First-principles data

HSE06 on r2SCAN+rVV10 geometries gives a vertical stack of monolayer GaS (top) and polar monolayer CuBiP2S6 (bottom) (√3×√3 on 1×1 cells, rotated by 30°, the polar layer strained to fit, as the polar layer's dipole switches from away from GaS to toward it) (remark: not checked against measurements) a shift of the GaS conduction band minimum relative to that of the polar layer of -0.299 eV and a relative electrostatic potential shift ΔV_avg (GaS atomic-site average minus polar-layer atomic-site average) of 0.335 V. HSE06 ΔSCF on r2SCAN+rVV10 geometries gives an Al atom (in C2H6Al; bonded to 2 C, and to 2 Si of the surface) of reacted AlMe3 (split into C2H6Al (on Si) and CH3 (on Si)) on bare Si(111), with adatoms and rest atoms (2×2) (coverage 0.65 per nm²) (remark: not checked against measurements; the real surface's full reconstruction is left out; other products may be lower) a XPS chemical shift of Al 2p3/2 with respect to Al bound to 3 C in gaseous trimethylaluminium of -2.51 eV.